Formula & Space group & System & Theory & Result \\
\hline
FeCu3 & P4/mmm & (110) surface, 5.4 Å film & PBE & mean nearest-neighbor separation 2.509 angstrom; z$_{max}$ − z$_{min}$ of the slab's atomic positions 3.606 angstrom \\
YN & - & (001) film, about 12 Å thick, with Lu for the outermost Y & LDA & mean nearest-neighbor separation 2.296 angstrom; height difference Δz between the highest and lowest atoms 9.379 angstrom; nearest-neighbor distance between a substituted site and the rest of the film 2.253 angstrom \\
SnCuS$_{2}$ & P4mm & 2D sheet, 1 layer & rev-vdW-DF2 & mean nearest-neighbor separation 2.407 angstrom; height difference Δz between the highest and lowest atoms 1.852 angstrom; lattice parameter along the a axis 4.549 angstrom \\
CoPt2Ni & Pmmm & (110) surface, 4.4 Å film & PBE & mean nearest-neighbor separation 2.565 angstrom; z$_{max}$ − z$_{min}$ of the slab's atomic positions 2.200 angstrom; minimum nearest-neighbour distance 2.523 angstrom \\
Mg$_{5}$In(10-10) slab & P-62m & 19.2 Å film & PBEsol & mean nearest-neighbor separation 3.110 angstrom; z$_{max}$ − z$_{min}$ of the slab's atomic positions 17.47 angstrom; minimum nearest-neighbour distance 3.081 angstrom \\
CdCl2-type cobalt(II) chloride & - & 2D sheet, 2 layers & r2SCAN+rVV10 & mean nearest-neighbor separation 2.427 angstrom; height difference Δz between the highest and lowest atoms 8.413 angstrom; average interlayer spacing 5.753 angstrom \\
LiAgTa$_{2}$Te$_{6}$(010) slab & C2/m & 5.5 Å film & PBEsol & mean nearest-neighbor separation 2.699 angstrom; z$_{max}$ − z$_{min}$ of the slab's atomic positions 4.502 angstrom; minimum nearest-neighbour distance 2.547 angstrom \\
Ag (elemental silver) & - & (001)-oriented film, about 12 Å thick, with Au for the outermost Ag & LDA & mean nearest-neighbor separation 2.823 angstrom; height difference Δz between the highest and lowest atoms 9.985 angstrom; nearest-neighbor distance between a substituted site and the rest of the film 2.820 angstrom \\